DFT results

Calculations on vanadium (V, which isn't a vacancy) on La's site in hexagonal La2O3 (P-3m1) (net spin 2 μB at charge 0 and 3 μB at charge -1) with HISS yield a mass-weighted displacement ΔQ between charge states 0 and -1 of 6.82 amu^½ Å and a peak atomic displacement for the 0/-1 charge-state pair of 0.81 Å. With r2SCAN meta-GGA, we obtain for a Ti-on-W substitution in 2H-WS₂ (total magnetization (μB): 0 for q = 0, 1 for q = -1) a mass-weighted displacement ΔQ between charge states 0 and -1 of 0.27 amu^½ Å and a peak atomic displacement for the 0/-1 charge-state pair of 0.01 Å. With HISS, we obtain for a Hg-on-Mg substitution in MgO (magnesium oxide) (Fm3̄m) (total magnetization (μB): 1 for q = +1, 0 for q = 0) a mass-weighted displacement ΔQ between charge states +1 and 0 of 1.35 amu^½ Å and a peak atomic displacement for the +1/0 charge-state pair of 0.12 Å. With HSE06 hybrid DFT, we obtain for a Cr-on-Ge substitution in rutile GeO₂ (total magnetization (μB): 1 for q = +1, 2 for q = 0) a mass-weighted displacement ΔQ between charge states +1 and 0 of 0.90 amu^½ Å and a peak atomic displacement for the +1/0 charge-state pair of 0.05 Å. With r2SCAN meta-GGA, we obtain for a pair made of an O-on-N substitution and a N vacancy in beta-Si₃N₄ (3-fold Si-coordinated N site (mean distance 1.73 Å) and 3-fold Si-coordinated N site (mean distance 1.74 Å), total magnetic moment 0 μB for q = 0 and 1 μB for q = -1, metastable configuration for q = 0) a mass-weighted displacement ΔQ between charge states 0 and -1 of 2.88 amu^½ Å and a peak atomic displacement for the 0/-1 charge-state pair of 0.45 Å. With HISS, we obtain for Al on Si's site next to Te on Si's site in diamond cubic Si (Fd-3m) (net spin 0 μB at charge +1 and 1 μB at charge 0) (remark: depends on the cell's size) a mass-weighted displacement ΔQ between charge states +1 and 0 of 0.78 amu^½ Å and a peak atomic displacement for the +1/0 charge-state pair of 0.05 Å. With DD-r2SCAN, we obtain for interstitial H next to interstitial O in monoclinic HfO2 (P21/c) (net spin 0 μB at charge +1 and 1 μB at charge 0, in a metastable form at charge 0) (remark: one charge is never the lowest (negative U)) a mass-weighted displacement ΔQ between charge states +1 and 0 of 4.52 amu^½ Å and a peak atomic displacement for the +1/0 charge-state pair of 0.46 Å. Calculations on As on B's site in cubic BAs (F-43m) (net spin 1 μB at charge +1 and 0 μB at charge 0) with r2SCAN meta-GGA yield a mass-weighted displacement ΔQ between charge states +1 and 0 of 0.64 amu^½ Å and a peak atomic displacement for the +1/0 charge-state pair of 0.03 Å. Calculations on a Si dangling bond back-bonded to three N atoms near the Si₃N₄/GaN(11̄00) interface (distance from interface 2 into the amorphous Si₃N₄: 5.0 Å) with HSE06 hybrid DFT (remark: one site in one model; one charge is only metastable; this method missed its lab check; includes rebonding) yield a mass-weighted displacement ΔQ between charge states +1 and -1 of 10.1 amu^½ Å. Calculations on a Co-on-Ga substitution in zinc-blende GaP (total magnetization (μB): 2 for q = 0, 3 for q = -1) with DD-r2SCAN (remark: depends on the cell's size) yield a mass-weighted displacement ΔQ between charge states 0 and -1 of 0.82 amu^½ Å and a peak atomic displacement for the 0/-1 charge-state pair of 0.03 Å. Calculations on As on Ge's site next to C on Ge's site in diamond-cubic Ge (Fd-3m) (net spin 1 μB at charge 0 and 0 μB at charge -1) with DD-r2SCAN (remark: the pair isn't bound at some charges) yield a mass-weighted displacement ΔQ between charge states 0 and -1 of 1.42 amu^½ Å and a peak atomic displacement for the 0/-1 charge-state pair of 0.18 Å. With HISS, we obtain for C on Al's site in wurtzite AlN (P63mc) (net spin 1 μB at charge +2 and 0 μB at charge +1) a mass-weighted displacement ΔQ between charge states +2 and +1 of 3.87 amu^½ Å and a peak atomic displacement for the +2/+1 charge-state pair of 0.65 Å. Calculations on a pair made of a Ge-on-Si substitution and Na in an interstitial position in alpha-quartz SiO₂ (P3₂21) (spin-polarized, total moment 0 μB at charge state +1 and 1 μB at charge state 0, not the lowest-energy structure but a metastable one at charge state 0) with HISS (remark: one charge is never the lowest (negative U)) yield a mass-weighted displacement ΔQ between charge states +1 and 0 of 5.37 amu^½ Å and a peak atomic displacement for the +1/0 charge-state pair of 0.48 Å. Calculations on a vacancy of Sc in cubic Sc2O3 (Ia-3) (on the Sc site with 6 O neighbours at a mean 2.12 Å, net spin 1 μB at charge -2 and 0 μB at charge -3) with DD-r2SCAN (remark: one charge is never the lowest (negative U)) yield a mass-weighted displacement ΔQ between charge states -2 and -3 of 1.95 amu^½ Å and a peak atomic displacement for the -2/-3 charge-state pair of 0.16 Å. Calculations on a pair made of a Fe-on-Ga substitution and a Ga vacancy in wurtzite GaN (P6₃mc) (total magnetization (μB): 2 for q = 0, 3 for q = -1) with DD-r2SCAN (remark: the spin is unsure; may be a broken-symmetry spin state) yield a mass-weighted displacement ΔQ between charge states 0 and -1 of 1.71 amu^½ Å and a peak atomic displacement for the 0/-1 charge-state pair of 0.12 Å. Calculations on a Ti-on-Hf substitution in HfZrO₄ (hafnium zirconium oxide) (Pc) (total magnetization (μB): 0 for q = 0, 1 for q = -1) with r2SCAN meta-GGA yield a mass-weighted displacement ΔQ between charge states 0 and -1 of 1.66 amu^½ Å and a peak atomic displacement for the 0/-1 charge-state pair of 0.15 Å.